Calculated properties

According to r²SCAN, an O atom (bonded to 4 In at 2.18 to 2.35 Å) in non-crystalline In₂O₃ (quenched structure 2, no defects) (remark: such values missed their lab check; a learned potential made the glass; the sign means little, as η is near 1) has an electric quadrupole coupling constant C_Q of the O-17 nucleus of 2.71 MHz and an asymmetry parameter η of the electric field gradient tensor of 0.90. At the GGA-PBEsol level, interstitial H in Ag (space group Fm-3m) (in the lowest form on its migration path) (remark: a rival form or path lies close; this method missed its lab check) shows a relaxation volume of 2.8 Å3.